Calculated properties

gas-phase oxidative addition Mo(CH2CHCH2)Cp(CO) + HCl → MoH(CH2CHCH2)CpCl(CO); PW6B95-D3(BJ)//ωB97X-D3(BJ) (remark: the same calculation in ωB97M-V missed its lab check on transition metals' reaction enthalpies; a species has a lower, rearranged form; the path may end in a higher isomer of the product); reaction enthalpy at 298 K -130.8 kJ/mol
amorphous HfO2 with 6.7 F per nm², ligand transfer F* + Sn(acac)2 → acac* + SnF(acac), which hands acac to a top Hf atom (originally bonded to 5 F and 1 O), 1.19 nm² cell; RPBE//r2SCAN+rVV10 (remark: not checked against measurements; one patch of a glass that a learned potential made; the surface is metastable, as it has a lower form); energy of the most strongly bound state found (relative to the separated reactants) -0.41 eV; reaction energy (from the most strongly bound state found to the separated products) -0.01 eV
α-cristobalite SiO2(101) with 4.9 single silanols per nm², band of the Si-O stretch of OH bonded to Si (mixed with the motion of the slab's own bonds; the lower in wavenumber of 2 such; one mode per cell) at the reacting site after the step O-Ru(C5H5)* + H2O → O-Ru(OH)* + CpH (earlier: RuCp2 binds at O-H and loses Cp as CpH), 1.6 nm² cell; r2SCAN+rVV10 (remark: such values missed their lab check in r2SCAN+rVV10; the product may have lower forms); harmonic wavenumber 952 cm-1; harmonic wavenumber with D in place of H 927 cm-1
Ni2Al3 (P-3m1), Co on Al's site, the lowest of the inequivalent sites, rich limits set by the pure elements or spontaneous vacancies, ignoring other compounds; RPBE on r2SCAN geometries (remark: not checked against measurements); solution energy (Ni-rich, Co from bulk Co) 0.90 eV; solution energy (Al-rich, Co from bulk Co) 1.90 eV
HfZrO₄ (Pc), complex formed by a tungsten dopant on a hafnium site and an aluminum dopant on a zirconium site, polar orthorhombic phase, Hf and Zr in alternate (001) planes, charge -2, spin 3/2, about C1 symmetry, nucleus: Zr with 7 O at 2.05 to 2.24 Å, 3.42 Å from the atom with the most spin; DFT-HSE06; net spin on the atom (in its Voronoi cell) 0.008 electrons; net s spin on the atom (in its PAW sphere) 0.003 electrons; net d spin on the atom (in its PAW sphere) 0.006 electrons
β-Si₃N₄ (P6₃/m), cadmium dopant on a silicon site, charge 0, spin 1, about Cs symmetry, nucleus: N with 3 Si at 1.74 to 1.77 Å, 2.86 Å from the atom with the most spin, mean of 2 alike; DFT-HSE06; principal ¹⁴N hyperfine value (smallest in size) 0.25 MHz; principal ¹⁴N hyperfine value (middle in size) 0.29 MHz; principal ¹⁴N hyperfine value (largest in size) 5.92 MHz; core-polarization part of the isotropic ¹⁴N hyperfine coupling -1.79 MHz
BAs (F4̄3m), in shear on (001) along [100], other stresses relaxed; HSE06 on r2SCAN geometries (remark: on a coarse k-mesh that may miss the band edges); band gap (at r2SCAN's highest stress) 0.00 eV
H-covered 4H-SiC(11-20), neutral P atom on C's site, 1.07 nm² cell; r2SCAN+rVV10 (remark: this method missed its lab check); segregation energy from the fifth atomic layer to the top atomic layer (negative if favourable) -1.09 eV; segregation energy from the fifth atomic layer to the second atomic layer (negative if favourable) -0.35 eV; segregation energy from the fifth atomic layer to the third atomic layer (negative if favourable) -0.06 eV; segregation energy from the fifth atomic layer to the fourth atomic layer (negative if favourable) -0.03 eV; segregation energy from the fifth atomic layer to the top atomic layer, with that site's H gone to the gas as ½ H2 (negative if favourable) -2.62 eV